Calculated properties

Crystal & Case & Method & Remark & Change in E$_{ads}$ with respect to the pristine surface (positive = less strongly bound) [eV] \\
\hline
HI adsorbed on Mo(110) precovered with 2.9 (CH3)3CN per nm² & 1.75 nm² cell & r²SCAN+rVV10//rev-vdW-DF2 & the same calculation in rev-vdW-DF2 missed its lab check on clean surfaces; an adsorbed state may be short-lived; the clean surface's cell may differ in width & 0.24 \\
O$_{2}$(ads) on O-precovered Ir(211) with an O areal density of 9.1 × 10^14 cm⁻² & 1.09 nm² surface supercell & optB88-vdW//rev-vdW-DF2 & the same calculation in rev-vdW-DF2 missed its lab check on clean surfaces; the layer rearranges into a higher form than its reference, and a lower one may exist; it may split as it lands; the layer has a lower arrangement that the search missed; the search may have missed a lower arrangement of the layer & 1.50 \\